Calculated properties

| formula | space group | case | theory | result |
|---|---|---|---|---|
| hexagonal cadmium sulfide | - | H_i center | DD-RSH-CAM | nearest-neighbor H-S distance (charge state +1) 1.34 Å; nearest-neighbor H-Cd distance (charge state -1) 2.09 Å |
| 2H-MoS2 | P63/mmc | interstitial H | r2SCAN+rVV10 | nearest-neighbor H-S distance (charge state 0) 1.40 Å |
| 1T-hafnium disulfide | P-3m1 | H_i center | DD-RSH-CAM | nearest-neighbor H-S distance (charge state +1) 1.36 Å; nearest-neighbor H-Hf distance (charge state -1) 2.03 Å |